Computed values

| compound | system | theory | shortest central atom–ligand distance d(W–Cl) [Å] | longest W–Cl distance from the central atom to a ligand [Å] | W–N distance [Å] | smallest angle between two W–Cl bonds at the same W atom [degrees] | largest Cl–W–Cl bond angle [degrees] | minimum Cl-W-N angle [degrees] |
|---|---|---|---|---|---|---|---|---|
| gaseous WCl5(py)⁺ | singlet, cation of: pentachloro(pyridine)tungsten | ωB97X-D3(BJ) | 2.198 | 2.249 | 2.284 | 89 | 167 | 84 |